Simulation summary

formula; case; theory; remark; share of the named motion in the band [%]
clean Ir(111); "band of the antisymmetric deformation of CH3 bonded to C (mixed with the bend of CH bonded to two C and Pt; one mode per cell) at the reacting site after the step Pt(MeCp)Me3 → Pt(MeCp)Me2* + Me*, 1.0 nm² cell"; r2SCAN+rVV10; "other bonds also changed, which the equation doesn't show; the product may have lower forms"; 32
clean Mo(110); "band of the twist of CH2 bonded to C and three Mo (mixed with the antisymmetric deformation of CH3 bonded to C; rock of CH3 bonded to C; one mode per cell) at the reacting site before the step Et* → CH2=CH2* + H* (earlier: Et is adsorbed alone), 1.1 nm² cell"; r2SCAN+rVV10; -; 61
clean Ru(0001); "band of the bend of CH bonded to two C and two Ru (mixed with the bend of CH bonded to two C and Ru; C-C stretch of CH bonded to two C and Ru; the 2nd highest in wavenumber of 3 such; one mode per cell) at the reacting site after the step RuCp2 → C10H9Ru* + H* (RuCp2 dissociates at a C-H bond of a ring), 1.0 nm² cell"; r2SCAN+rVV10; the product may have lower forms; 34
hydroxyl-terminated monoclinic HfO2(-111) with 2.3 terminal and 2.3 bridged OH per nm²; "band of the antisymmetric Hf-O stretch of O bonded to two Hf (mixed with the antisymmetric Hf-O stretch of O bonded to three Hf; one mode per cell) at the reacting site after the step O-H* + O-Hf(OH)3* → (O)2Hf(OH)2* + H2O (earlier: HfCl4 binds at O-H and loses Cl as HCl, then H2O replaces the grafted group's Cl with OH, releasing HCl (three times)), 1.3 nm² cell"; r2SCAN+rVV10; "the product may have lower forms; less sure, as it couples to atoms that were held"; 54
β-Si3N4(0001) covered with NH2 (6.0 nm⁻²) and NH (6.0 nm⁻²); "band of the Si-N stretch of NH2 bonded to Si (mixed with the motion of the slab's own bonds; the lower in wavenumber of 2 such; one mode per cell) at the reacting site after the step N-H* + Hf(NMe2)4 → N-Hf(NMe2)3* + HNMe2, 1.5 nm² cell"; r2SCAN+rVV10; "the product may have lower forms; less sure, as it couples to atoms that were held"; 79
α-cristobalite SiO2(101) with 4.9 single silanols per nm²; "band of the bend of NH bonded to Mo and N (the lower in wavenumber of 2 such; one mode per cell) at the reacting site after the step O-MoCl4* + N2H4 → O-MoCl3(NHNH2)* + HCl (earlier: MoCl5 binds at O-H and loses Cl as HCl), 1.6 nm² cell"; r2SCAN+rVV10; the product may have lower forms; 79
a-InGaZnO4 (6.9 OH/nm²); "band of the rock of CH3 bonded to C (mixed with the rock of CH2 bonded to C and O; the 3rd highest in wavenumber of 3 such; 4 modes per cell) at the reacting site after the step O-H* + Si(OEt)4 → O-Si(OEt)3* + EtOH, 1.2 nm² cell"; r2SCAN+rVV10; "one small patch, and a learned potential made the glass; the product may have lower forms"; 30
hydroxylated α-Al2O3(0001), with 15.3 bridging OH per nm²; "band of the rock of CH3 bonded to Si (mixed with the antisymmetric Si-C stretch of CH3 bonded to Si; the 3rd highest in wavenumber of 3 such; 2 modes per cell) at the reacting site before the step O-SiMe3* + Al2Me6 → O-Al2Me5* + SiMe4 (earlier: SiMe3(NMe2) binds at O-H and loses NMe2 as HNMe2), 1.4 nm² cell"; r2SCAN+rVV10; -; 49
clean Au(111); "band of the skeletal bend at N bonded to two Au and two C (mixed with the antisymmetric Au-N stretch of N bonded to two Au and two C; the lower in wavenumber of 2 such; one mode per cell) at the reacting site after the step SiMe3(NMe2) → SiMe3* + NMe2*, 1.2 nm² cell"; r2SCAN+rVV10; "the real surface's full reconstruction is left out; the product may have lower forms"; 45
clean Rh(111); "band of the antisymmetric deformation of CH3 bonded to Al (mixed with the antisymmetric deformation of CH3 bonded to Al and Rh; 3 modes per cell) at the reacting site after the step AlMe3 → AlMe2* + Me*, 1.0 nm² cell"; r2SCAN+rVV10; the product may have lower forms; 66
bare p(2x2) Ge(100) slab with buckled Ge–Ge dimers; "band of the scissor of CH2 bonded to C and N (mixed with the antisymmetric deformation of CH3 bonded to N; antisymmetric deformation of CH3 bonded to C; 4 modes per cell) at the reacting site after the step Hf(NEtMe)4 → Hf(NEtMe)3* + NEtMe*, 1.3 nm² cell"; r2SCAN+rVV10; the product may have lower forms; 53